Computed values

| crystal | space group | theory | electron band mass [m_0] |
|---|---|---|---|
| K2CN4O5 | P21/c | r2SCAN | 5.80 |
| Cu2AgF5 | Cmcm | r2SCAN | 4.60 |
| PdSrF6 | R-3m | r2SCAN | 2.30 |
| MnBiSe2Br | Pnma | r2SCAN+rVV10 | 0.41 |
| SnMnTl2Cl6 | R-3 | r2SCAN+U+rVV10 | 0.77 |
| YAsSe4 | P-1 | r2SCAN+rVV10 | 0.71 |
| C5H8AgBrN2 | C2/m | r2SCAN+rVV10 | 2.40 |
| CuAg2CaF6 | P21/c | r2SCAN | 13.00 |
| CuLa4O7 | C2/m | r2SCAN | 1.40 |
| Mg2CoH5 | P4/nmm | r2SCAN | 0.67 |
| rock salt chromium nitride | - | r2SCAN | 0.22 |
| ScAuBaTe3 | Pnma | r2SCAN+rVV10 | 0.81 |
| MnCuF6 | R-3 | r2SCAN+U | 4.30 |
| VInSe3 | P21/m | r2SCAN | 0.53 |
| U3FeNa4N8 | C2/m | r2SCAN | 5.90 |
| KSeF6 | R-3m | r2SCAN | 7.20 |
| C4H6ClLiN2 | Pca21 | r2SCAN+rVV10 | 4.50 |
| RbCaTiCl6 | C2/c | r2SCAN+U+rVV10 | 30.00 |
| C6H8N2S4 | P21/c | r2SCAN+rVV10 | 1.90 |
| stannite-type CFTSe | - | r2SCAN | 0.71 |
| K2Na(CO3)(HCO3)·2H2O | Pnma | r2SCAN+rVV10 | 0.61 |
| MoCr2O8 | Cmm2 | r2SCAN+U+rVV10 | 1.50 |
| CuSr2LiP2 | P-6m2 | r2SCAN | 1.10 |
| Mo2RbO2F9 | P2/c | r2SCAN+rVV10 | 26.00 |
| Ga2Ir4SrGe4 | I-42m | r2SCAN | 0.66 |
| Bi4Sc2Ba3 | C2/m | r2SCAN+rVV10 | 2.50 |
| BaMnUO6 | P312 | r2SCAN+U | 10.00 |
| manganese(III) carbonate | P-1 | r2SCAN+U | 2.10 |
| La5O2NS4 | C2/m | r2SCAN | 1.90 |
| technetium tetraiodide | P2/c | r2SCAN+rVV10 | 2.10 |
| C7H4O3S | P21/c | r2SCAN+rVV10 | 4.70 |
| RbTlTcBr6 | C2/c | r2SCAN+rVV10 | 13.00 |